Within r2SCAN, B on Ga's site at the I1 stacking fault on (0001) in GaN (space group P63mc) (charge 0) is found to have a Bader charge on B at the site closest to the fault plane of 2.19 e, a nearest-neighbour distance of B at the site closest to the fault plane of 1.667 Å, a Bader charge of B far from the fault of 2.19 e, a dNN(B) far from the fault of 1.667 Å and a relaxation volume far from the fault of -13.1 Å³.
Within r2SCAN+rVV10, the reaction MoOCl3* + H2 → MoHCl3(OH)* on SiOCH modeled as methylated amorphous SiO2 with 2.8 Si-CH3 and 1.4 OH groups per nm², following O-H* + MoOCl4 → O-MoOCl3* + HCl (1.45 nm² cell) (remark: one patch of a glass that a learned potential made; the reference surface relaxed to a lower form; the slab may have a lower form) is found to have a dTS(H–O) of the bond formed in the reaction of 1.17 Å, a dTS(Mo–H) of the bond formed in the reaction of 1.84 Å, a transition-state distance of the cleaved H-H bond of 1.18 Å and a lower bound on the magnitude of the imaginary vibrational frequency at the transition state of 1422 cm-1.
Within transition-state theory on RPBE//r2SCAN+rVV10, the etch step *TaOF2 + *F → TaOF3(g) (the Ta is an adatom, and takes F from the terrace) on Ta(110) + 0.8 F nm⁻² (terrace) (1.23 nm² cell) (remark: not checked against measurements; a higher saddle may lie on the way; its electronic state is in doubt; the products lie above the transition state) is found to have a log10(k/s⁻¹) for barrier crossing at 25 °C of 2.7, a log10(k/s⁻¹) for barrier crossing at 250 °C of 6.9 and a log10(k/s⁻¹) for barrier crossing at 600 °C of 9.1.
Within r2SCAN on r2SCAN+rVV10 geometries, a free-standing (011) film of 8 cation layers cut from polar orthorhombic (Pca21) ZrO2 (polar axis c, with 2 H2O taken up on each face per 38 Å² cell) (remark: not checked against measurements) is found to have a total energy of the corresponding bulk phase relative to the bulk m-phase (P21/c) of 50.0 meV per cation.
Within r2SCAN+rVV10, one Hf atom on free-standing monolayer 1T-ZrS2 with two S vacancies, one in each face and as close as they can be (where it lands) is found to have a Bader partial charge of hafnium of 1.24 e, a μ_Hf (Hirshfeld) of 0.09 Bohr magnetons, a total magnetic moment of 2 Bohr magnetons, a d_min(Hf–S) of 2.38 Å and a d_min(Hf–Zr) of 3.01 Å.
Within PBEsol, a P(Mo) center in bcc molybdenum (remark: this method missed its lab check) is found to have a one third of the trace of the isotropic elastic dipole tensor, Tr(P)/3 (positive if the defect expands the lattice) of -7.8 eV.
tetragonal (P42/nmc) ZrO2 with Al on 6.25% of the cation sites and W on 3.12% of the cation sites (stress-free, one quasi-random Zr29Al2WO64 cell) was studied in r2SCAN+rVV10 (remark: the tetragonal cell is distorted, and is tetragonal only on average), where its unit-cell volume per cation site equals 33.65 Å³.
An unsupported (0001) film with a thickness of 1.71 nm, made of ruthenium (space group No. 194) (8 atomic layers, with 7.9 O atoms/nm² adsorbed in an ordered layer on the top face) was studied in RPBE on rescaled r2SCAN geometries, where its Fermi-level DOS normalized per conductor atom equals 0.987 states/(eV atom).
Within r2SCAN, Zr_Ta in a-Ru50Ta50 (mean over sites) (remark: a learned potential made the glass) is found to have a Bader partial charge of zirconium of 1.43 e, a volume enclosed by the zero-flux surfaces around Zr of 13.2 Å³, a magnetic moment of Zr of 0.0 Bohr magnetons and a separation of the zirconium atom from its closest neighbor of 2.67 Å.
the gas-phase reaction HfCp2Me2 + H2O → HfCp2Me(OH) + CH4 was studied in CCSD(T)//PBE0-D3(BJ) (remark: not checked against measurements; the barrier from the reactants' complex may be much higher), where its one-step enthalpic barrier at 298 K, measured from the isolated reactants equals 35.5 kJ/mol.
The reaction Mo(CO)6 → Mo(CO)5* + CO at a full inhibitor layer of 2,2,6,6-tetramethyl-3,5-heptanedione (enol) (bound by Hthd + NH2* → C11H19O2* + NH3; 1.7 per nm²), less one molecule per cell, on amorphous Si3N4 with 4.3 NH2 and 4.3 NH per nm² (1.16 nm² cell, gas at 10 Pa) was studied in transition-state theory on r2SCAN+rVV10 (remark: not checked against measurements; its edge-sharing tetrahedra may be unusually reactive; one patch of a glass that a learned potential made; the reference layer relaxed to a lower form; the slab has a lower form; with estimated vibrations), where its log₁₀ of the net reaction rate per surface site (s⁻¹) at 150 °C, side reactions ignored equals -8.0, its log₁₀ of the net reaction rate per surface site (s⁻¹) at 250 °C, side reactions ignored equals -6.6 and its log₁₀ of the net reaction rate per surface site (s⁻¹) at 350 °C, side reactions ignored equals -5.6.
antipolar orthorhombic (Pbca) ZrO2 with Al on 6.25% of the cation sites and compensating vacancies on 1.56% of the O sites (clamped to the polar phase's (001) plane at -1% biaxial strain, in its own lowest orientation, one quasi-random Zr30Al2O63 cell) was studied in r2SCAN+rVV10, where its CN_eff(Al) equals 4.8, its average length of bonds to Al equals 1.898 Å, its CN_eff(Zr) equals 6.7, its average length of bonds to Zr equals 2.140 Å, its CN_eff(O) equals 3.3 and its average length of bonds to O equals 2.119 Å.